OSG (SiCOH) with two methyl groups per three Si atoms (modeled as Si$_{27}$C$_{18}$O$_{45}$H$_{54}$), reaction Si-O + H2S → Si-SH + H-O of one molecule with one Si-O bond, for one reaction site picked to give a low-energy product, where O joining 2 Si at 134° is displaced from Si bonded to 3 O and 1 C, breaking a 1.64 Å bond by r2SCAN on r2SCAN+rVV10 geometries (remark: barely checked against measurements; the glass is a bond-switching model; probably about 0.2 eV too low, to judge by coupled cluster on molecules) -> activation energy relative to the molecule's lowest-energy state next to the bond 2.05 eV